formula & method & remark & result \\
\hline
interface between Pt(001) and La$_2$SiO$_5$(100) & r²SCAN+rVV10 with HSE06 band edges & - & barrier height Φ$_{Bn}$ 3.71 eV \\
1L-ZrNBr/1L-CdPSe$_3$ & r²SCAN+rVV10 with HSE06 band edges & this method failed a lab check: barrier for holes & VBO (CdPSe$_3$ − ZrNBr) 0.774 eV \\